gaseous YCl2(NHtBu)⁺, doublet, rearranged, cation of: (tert-butylamido)dichloroyttrium by ωB97X-D3(BJ) → shortest Y-Cl distance 2.397 Å, Y-N distance 2.371 Å